First-principles data

[DFT (r2SCAN)] TaNi2Al5 [I4/mmm]: ΔH_f = -0.5 eV atom⁻¹
[r2SCAN+rVV10] AgZnInTe3 [Cm]: ΔH_f = -0.4 eV atom⁻¹
[DFT (r2SCAN)] tetragonal Ga3CuP2Se2 [P-4m2], (001) slab: surface formation energy = 0.4 J m⁻²
[DFT (r2SCAN)] MoCoAs [Pnma]: theoretical E_gap = 0.0 eV